formula	system	functional	remark	lower bound on log10 of the ratio of uptake rates, W(110) to SiO$_2$, at 250 °C	lower bound on log10 of the ratio of uptake rates, W(110) to SiO$_2$, at 350 °C	upper bound on log10 of the uptake-rate ratio, W(110) to SiO$_2$, at 250 °C	upper bound on log10 of the uptake-rate ratio, W(110) to SiO$_2$, at 350 °C
W(110) (clean) vs. a-SiO$_2$ (4.1 OH nm⁻²)	initial uptake of tricarbonyl(trimethylenemethane)ruthenium after the inhibitor acetylacetone (enol) (100 Pa; a layer with a one-molecule gap in each cell wherever it stays), precursor gas at 10 Pa	transition-state theory on optB88-vdW//r²SCAN+rVV10 (no better than guessing on published processes)	r2SCAN+rVV10 missed its lab check on sticking probabilities; first steps on ideal surfaces, not a film's selectivity; one patch of a glass that a learned potential made; the limits are for a further step that takes 1 s or no time; the reference surface relaxed to a lower form; the slab has a lower form; this approach missed its lab check on selectivity; uptake on W(110) may be too high	4.7	4.8	6.9	8.7